First-principles data

RbNpO3 [No. 221] by r2SCAN+U → size of the spin moment per neptunium atom with spin-orbit interaction included 1.73 μB
ErMo2SbO9 [C2/c] by r2SCAN → DOS effective mass md* of the conduction band 3.4 m_e, effective density of states for electrons at T = 300 K 1.5e+20 per cm³, splitting between the lowest and second-lowest conduction bands 0.04 eV, valence-band hole effective mass 13 m_e, hole DOS effective mass 9.1 m_e, effective valence band density of states (300 K) 6.9e+20 per cm³